Computed values

| Crystal | Symmetry | Case | experiment | Theory | Remark | Result |
|---|---|---|---|---|---|---|
| CHfTeZr | No. 164 | neutral hafnium antisite on the zirconium site (HfZr), 32 atoms per supercell | - | PBEsol | - | D(E) averaged from about 0.4 eV below to about 0.4 eV above E_F 0.253 states/eV per atom |
| Sr3CaO4 | Pm-3m | - | - | LDA | - | incompressibility 109 GPa |
| YAuSi | P-6m2 | (11-20) surface, 6.4 Å film | - | r2SCAN | - | work function φ 4.17 eV |
| BaBi3 | Pm-3m | - | - | PET-OMat-S (machine-learned potential) | - | cell volume per atom 34.4 Å³ per atom |
| AlH3 | Cmcm | neutral H vacancy (site 2 of 4), 72-atom cell | - | PBEsol | - | avg. 1NN radial relaxation around the defect (+ outward, − inward) -0.055 Å; largest displacement of a host atom 0.086 Å |
| CdO6TeTi(11-20) surface | No. 149 | 5.2-Å-thick slab | - | MACE-MPA-0+D3(BJ) (machine-learned potential) | - | surface energy per unit area 1.17 J/m2 |
| AuNb8(1 0 0) surface | No. 139 | 4.8-Å-thick slab | - | SOGGA | - | work function φ 3.66 eV |
| Ir6Ti5Zn(0 0 1) surface | No. 71 | 6.2-Å-thick slab | - | r2SCAN | - | D(E) averaged from about 0.2 eV below to about 0.2 eV above E_F 0.897 states/eV per atom |
| Ag4Cu | No. 87 | - | - | PBEsol | - | enthalpy of formation 0.06 eV/atom |
| rock-salt GaN | Fm-3m | (110) surface, 13.4 Å film | GaN (P63mc): ionisation energy 7.5 eV (p-type; sum of electron affinity and band gap) | EV93 | - | E_vac − E_VBM 4.14 eV |
| GaInMgO4 | No. 74 | neutral indium monovacancy (VIn), 28 atoms per supercell | - | r2SCAN | - | avg. 1NN radial relaxation around the defect (+ outward, − inward) 0.078 Å; largest displacement of a host atom 0.153 Å |
| CuSb2Sn(1 1 0) surface | No. 122 | 6.5-Å-thick slab | - | LDA | doubtful: it includes the strain energy of another functional's geometry | surface energy per unit area 0.68 J/m2 |